Simulation summary

Mn₂WSi [Ama2, #40] was studied in DFT-PBEsol, where its DOS within ~0.4 eV of EF equals 1.061 states/eV per atom, its polycrystalline shear modulus in the Voigt-Reuss-Hill approximation equals 121.4 GPa, its Young's modulus (Voigt–Reuss–Hill average) equals 318.4 GPa, its highest Γ-point phonon frequency of the simulation cell equals 388.8 cm^-1, its formation energy referenced to the Pm-3n phases of Mn₃Si and W₃Si equals 33.77 meV per atom and its Poisson's ratio (Voigt–Reuss–Hill average) equals 0.311.